Simulation summary

Ba₂ZrTiN₄ (space group P4mm), +1.2% (001) biaxial strain; DFT (LDA) (remark: without LO-TO splitting); highest-frequency Γ mode without LO–TO splitting: 787 cm⁻¹
YHfPt₄Al₂ (space group P6̄m2); DFT (LDA); DOS within ~0.2 eV of E_F: 0.534 states/eV per atom
Sr₂MgS₃ (space group P3̄m1); DFT-PBEsol; bulk elastic modulus: 59 GPa
Li3Ga (space group Fm-3m), at 3 GPa; HSEsol; min. optical phonon freq. at Γ (imag. as negative): 239.9 cm⁻¹
BaSrO₂ (space group P4/mmm); DFT (LDA); mean atomic volume: 18.5 Å³/atom
RaSrSTe (space group R3m); WC; direction-averaged hole mass m_h (harmonic mean): 0.459 m0
SrBaBr₂ (space group R3̄m), in the SrCaBr₂ lattice; MACE-MPA-0 (machine-learned potential) (remark: without LO-TO splitting); highest-frequency Γ mode without LO–TO splitting: 145 cm⁻¹
LiSrBi (space group P6₃/mmc); DD-RSH-CAM; theoretical band gap: 1.00 eV
CdZn3S3Te (space group Cm), +1.5% uniaxial strain along [100]; revPBE0; theoretical band gap: 1.85 eV
ScAlSb₂S₆ (space group R3m); rVV10; mean atomic volume: 22.7 Å³/atom
LiTa₂NbO₈ (space group Cm); optB86b-vdW (remark: doubtful); electron band mass: 2.65 m0
Ir6Zn3Al2Ga (space group Immm), +3.6% shear strain between [001] and [010]; DFT-PBEsol (remark: without LO-TO splitting); highest-frequency Γ mode without LO–TO splitting: 352 cm⁻¹
NiAuIn (space group F-43m); PBEsol+DMFT; maximum PM-phase persistent d-shell moment: 0.081 Bohr magnetons; largest instantaneous d-electron local moment: 0.959 Bohr magnetons; quasiparticle mass renormalization: 1.293
YAuOSe (space group Cmme); HSE03; theoretical band gap: 1.15 eV
CsK2Rb2F5 (space group C2/m); PET-OMat-S (machine-learned potential); mean atomic volume: 23.1 Å³/atom
MoNiCu (space group P-6m2); DFT-HSE06; θ_D^el: 467.9 K